Calculated properties

Formula & Space group & System & Method & Remark & Result & measured \\
\hline
cubic ordered Mg0.25Cd0.75 & #221 & (111) surface, t_film = 7.7 Å & PBE+D3(BJ) & doubtful: it includes the strain energy of another functional's geometry & surface energy 0.73 J/m2 & - \\
wurtzite GaN & - & (11-20) surface, t_film = 8.0 Å & PBE0@PBE & - & electron affinity 3.36 eV & GaN (P63mc): electron affinity 4.1 eV \\